First-principles data

Crystal, Space group, System, Functional, Remark, Result, measured
Fe2CoNi3, C2, -, DFT (PBE), -, minimum nearest-neighbour distance 2.477 angstrom, -
(001)-oriented orthorhombic SnBi surface, "Cmce, No. 64", 13.0 Å film, DFT (r2SCAN), doubtful: it includes the strain energy of another functional's geometry, surface formation energy 0.33 J m-2, -
trigonal ordered In0.5Ga0.5As, "P3m1, No. 156", "point defect Ga_{As} (q = 0) (next to 4 In), 32-atom cell, from the pure elements", DFT (PBEsol), doubtful, defect formation energy 1.35 eV, -
stannite Cu2HgSiTe4, "I-42m, No. 121", "point defect Si_{Cu} (q = 0), 32-atom cell, from the pure elements", PET-OMAD-S (machine-learned potential), -, defect formation energy 2.11 eV, -
monoclinic ZrSe2, "P2_1/c, No. 14", -, hybrid DFT (HSE06), -, calculated electronic band gap 1.03 eV, "ZrSe2 (1T, P-3m1): band gap 1.1 eV"
cubic ordered Ta0.5Nb0.5Co2, "F-43m, No. 216", -, MS2, -, electronic density of states near the Fermi level (within about 0.4 eV) 0.929 states/eV per atom; spin polarization ratio near the Fermi energy 21.60 %; largest atomic spin magnetic moment 1.255 μ_B, -
orthorhombic In3P2Sb, "C222_1, No. 20", -, PBE+D3(BJ), -, volume per atom 28.6 Å^3/atom, -
CdMgAlGa3O8, R3m, -, r²SCAN+D3(BJ), -, calculated electronic band gap 3.18 eV, -
HfZrO4, Pmmn, "(100) surface, 7.1 Å film", HSE06@PBE, -, E_vac − E_VBM 7.02 eV, -
orthorhombic NbVO5, "Pnma, No. 62", "point defect Sn_{V}, 1 in 4", hybrid DFT (HSE06), doubtful, total magnetic moment per cell 0.000 μ_B; largest atomic spin magnetic moment 0.203 μ_B, -
monoclinic ordered HfS0.5Se0.5Te, "Cm, No. 8", -, r²SCAN+rVV10, doubtful: it includes the strain energy of another functional's geometry, formation energy -1.31 eV per atom, -
orthorhombic HfSnO4, "Cmmm, No. 65", "point defect V_{O} (q = 0) (next to 1 Hf and 2 Sn), 24-atom cell", DFT (PBE), -, mean radial shift ⟨Δr⟩ of the defect's first neighbours (negative if inward) -0.050 angstrom; displacement d_max of the most displaced host atom 0.155 angstrom, -